Simulation summary

Compound & Symmetry & Theory & Unit-cell parameter a [angstrom] & Unit cell dimension c [angstrom] & Density ρ [g cm⁻³] & Mean NN distance [angstrom] & Shortest In nearest-neighbour distance [angstrom] & Longest center-to-vertex distance in the In coordination polyhedron [angstrom] \\
\hline
Mg$_2$In$_2$O$_5$ & P6$_3$/mmc, no. 194 & r2SCAN & 3.447 & 22.65 & 5.103 & 2.018 & 1.990 & 2.244 \\